Simulation summary

1. α-cristobalite SiO2(101) with 4.9 single silanols per nm², band of the Hf-O stretch of OH bonded to Hf (the lower in wavenumber of 2 such; one mode per cell) at the reacting site after the step Hf-O-H* + SiCl4 → Hf-O-SiCl3* + HCl (earlier: HfCl4 binds at O-H and loses Cl as HCl, then H2O replaces the grafted group's Cl with OH, releasing HCl (three times)), 1.6 nm² cell: rev-vdW-DF2 (remark: not checked against measurements; the product may have lower forms) infrared intensity (per cell, field normal to the surface) 0.5 km/mol
2. asymmetric 22.6° grain boundary (13 -11 3)/(7 13 -9) (Σ13) in fcc Rh: r²SCAN + Landauer transport (remark: this method missed its lab check) specific resistance 0.396 fΩ m², mean electron reflection probability (incident from the (13 -11 3) grain) 47.9 %, mean electron reflection probability (incident from the (7 13 -9) grain) 47.1 %, Landauer conductance per area 1.199 ×10¹⁵ S/m²
3. single gas-phase pair of neutral Cr and Ba atoms, lowest-energy spin-unrestricted solution found: scalar-relativistic CCSD(T) (remark: unlike r2SCAN's) net number of unpaired spins (1.3 Å apart) 2, net number of unpaired spins (2.6 Å apart) 6
4. polar orthorhombic (Pca21) Hf0.5Zr0.5O2 with Si on 6.25% of the cation sites, stress-free, one quasi-random Hf15Zr15Si2O64 cell: r²SCAN+rVV10 (remark: not checked against measurements) mean optical permittivity 4.77